At the PBE+D3(BJ) level, GaBP₂ in R3m, no. 160 (remark: doubtful) shows a mean electronic relative permittivity of 10.47 and a long-wavelength refractive index (mean over directions) of 3.236.